{"compound": "YLuO3", "space_group": "Pnma", "method": "r2SCAN", "a-axis lattice constant [Å]": 5.866, "cell parameter along the b axis [Å]": 8.267, "unit-cell parameter c [Å]": 5.585, "ρ_calc [g/cc]": 7.648, "mean NN distance [Å]": 2.197, "minimum first-shell coordination distance d_min of Lu [Å]": 2.177}
{"compound": "Ca8Ni3Pt", "space_group": "Pm", "system": "-2.4% [001] uniaxial strain", "method": "v2-sregTM", "N(E) within ~0.4 eV of EF [states/eV per atom]": 0.757}